DFT results

low quartz (SiO2)
functional: non-SCC DFTB (tight binding)
energy relative to the I-42d structure: -1.14 meV/atom

trigonal AgAlS2 in P3m1, no. 156
functional: PBE+D3(BJ)
energy relative to the I-42d structure: -12.37 meV/atom

CdSnAs2 in R-3m
functional: r2SCAN+D3(BJ)
remark: doubtful: it includes the strain energy of another functional's geometry
energy relative to the I-42d structure: 138.2 meV/atom

trigonal NaS2 in P-3m1, no. 164
functional: r2SCAN+rVV10
remark: doubtful: it includes the strain energy of another functional's geometry
energy relative to the I-42d structure: 948.7 meV/atom

rhombohedral AgGaS2 in R3m, no. 160
functional: WC
energy relative to the I-42d structure: 128.5 meV/atom